thermal ALD of copper films on Cu(111) from [Cu(acac)2] with consecutive O2 and NH3 exposures, doses: 10 Pa for 2 s then 100 Pa for 10 s then 100 Pa for 10 s, with 5 s purges, acac: acetylacetonate; a mean-field microkinetic model on r²SCAN+rVV10//rev-vdW-DF2 (worse than guessing on published processes) (remark: this model missed its lab check; the precursor already loosens a ligand as it lands; the model has no sink for the precursor's carbon, so any that stays limits growth; saturation is unsure, as dense layers rebuild the surface; self-limited growth, with solid Cu3N (which is unstable to its elements at 300 °C, and so stands for an impure film) favoured); net Cu growth per cycle (200 °C) 1.8 atoms/nm²